Simulation summary

- monoclinic Hf5TaW2C8 in P2/m: HISS+SOC (remark: doubtful: it includes the strain energy of another functional's geometry) formation energy referenced to the R-3m phases of Ta3WC4 and Hf3WC4 -25.37 meV per atom